## monoclinic ZrO2, Ca atom occupying a Zr lattice site next to the O vacancy, charge -2, on the O site with 3 Zr at 2.05 to 2.16 Å, atom: Ca with 6 O at 2.20 to 2.41 Å, part of the defect
r²SCAN ΔSCF results
remark: such values missed their lab check, which had only other elements
Ca 2p binding energy minus that of calcium substituting for zirconium in charge state -2: -0.27 eV
Ca 2p BE shift due to initial-state effects, relative to the Ca-on-Zr defect at q = -2: 0.30 eV
final-state contribution to the Ca 2p core-level shift relative to Ca on the Zr site in charge state -2: -0.57 eV